[optB88-vdW//r2SCAN+rVV10] amorphous RuO2 film on Ru(0001) bearing 3.8 OH/nm² (model of the native oxide on Ru), reaction MoCl5 → MoCl4* + Cl* at a full inhibitor layer of (dimethylamino)trimethylsilane (bound by SiMe3(NMe2) + H* → SiC3H9* + C2H7N; 2.5 per nm²), 1.57 nm² cell (remark: not checked against measurements; its electronic state is in doubt; one patch of a glass that a learned potential made): reaction energy to the adsorbed products, relative to the separated reactants = -0.39 eV
[r2SCAN+rVV10//rev-vdW-DF2] reaction ScCp2* → Sc(Cp)* + (Cp)* on Al/Sc-terminated Al3Sc(111) (remark: this method puts whole depositions too far uphill): Δ_rE for separately adsorbed species = -0.07 eV
[rev-vdW-DF2] Ti(CH3CH(CH3)O)(NH)(ad) → Ti(NH)(ad) + CH3CH(CH3)O(ad) on TiN(100) (N/Ti termination) (remark: this method puts whole depositions too far uphill): Δ_rE for separately adsorbed species = 1.61 eV
[rev-vdW-DF2] I dissociation step SiIOC(CH3)(CHC(CH3)(O))(ad) → SiOC(CH3)(CHC(CH3)(O))(ad) + I(ad) on the Si-terminated RhSi(011) slab (MnP-type bulk cell with b < a < c) (remark: not checked against measurements): Δ_rE for separately adsorbed species = 0.49 eV
[r2SCAN+rVV10//rev-vdW-DF2] H-transfer step from adsorbed C2H5 to the Pt(111) surface, C2H5* → CH3CH* + H* (remark: not checked against measurements): Δ_rE for separately adsorbed species = -0.13 eV
[r2SCAN+rVV10//rev-vdW-DF2] the reaction MoNCl* + H* → MoN* + HCl* on Mo/N-terminated β-Mo2N(001) (remark: this method puts whole depositions too far uphill): Δ_rE for separately adsorbed species = 2.80 eV
[r2SCAN+rVV10] Mo native oxide, modeled as a-MoO3 with 4.1 OH/nm², reaction O-H* + Hf(NO3)4 → O-Hf(NO3)3* + HNO3, 1.46 nm² cell (remark: not checked against measurements; one patch of a glass that a learned potential made): reaction energy to the adsorbed products, relative to the separated reactants = -0.70 eV
[r2SCAN+rVV10] a-HfO2 (6.7 OH/nm²), reaction O-H* + Hf(MeCp)2Me(OMe) → O-Hf(MeCp)2Me* + MeOH (Hf(MeCp)2Me(OMe) = methoxo(methyl)bis(methylcyclopentadienyl)hafnium) at a full inhibitor layer of acetic acid (bound by AcOH + OH* → C2H3O2* + H2O; 6.7 per nm²), less one molecule per cell,, 1.19 nm² cell (remark: not checked against measurements; a surface atom is drawn up, over an unknown barrier; one patch of a glass that a learned potential made): reaction energy to the adsorbed products, relative to the separated reactants = 0.21 eV
[PBE0-D3(BJ) on r2SCAN+rVV10 geometries] SiBCN glass (H atomic fraction 8%, model stoichiometry Si28B24N54C8H10), reaction Si-N + HF → Si-F + H-N of one molecule with one Si-N bond, mean over 3 typical bonds (remark: the same calculation in r2SCAN+rVV10 missed its lab check on reaction energies; the glass is a bond-switching model; this glass's gap and easiest reactions may be those of defects; many such bonds gave no path; at some sites the attacked bond doesn't fully break): reaction energy ΔE referenced to the isolated molecule and the bare glass, negative if favorable = -0.20 eV
[rev-vdW-DF2] H-transfer step from adsorbed SiH2Cl to the Rh(211) surface, SiH2Cl* → SiHCl* + H* (remark: not checked against measurements; a bond is so stretched that an adsorbate may be little more than its pieces): Δ_rE for separately adsorbed species = -0.46 eV
[r2SCAN+rVV10//rev-vdW-DF2] Mo(110) surface reaction step MoOF4(s) + SiH3(s) → MoOF3(s) + SiH3F(s), with (s) denoting an adsorbed surface species (remark: this method puts whole depositions too far uphill): Δ_rE for separately adsorbed species = -0.73 eV
[RPBE//r2SCAN+rVV10] a-SiO2 with 4.1 OH/nm², reaction O-SiH2(NHtBu)* + H2O → O-SiH2(OH)* + tBuNH2 (co-reactant's ligand exchange; following O-H* + SiH2(NHtBu)2 → O-SiH2(NHtBu)* + tBuNH2; the grafted Si is bonded to one O of the surface), 1.45 nm² cell (remark: not checked against measurements; one patch of a glass that a learned potential made; the by-product is still bonded): reaction energy ΔE, separated reactants → adsorbed products (before desorption) = 0.32 eV, desorption energy E_des (gaseous product) = -0.91 eV